Simulation summary

InAu2LaO4 [C2/m] by SevenNet-l3i5 (machine-learned potential) → lowest ω_opt(Γ) (< 0 if imaginary) 58.62 cm-1
BAl3N2P2 [P3m1] by vdW-DF-cx → N(E) within ~0.2 eV of EF 0.141 states/eV per atom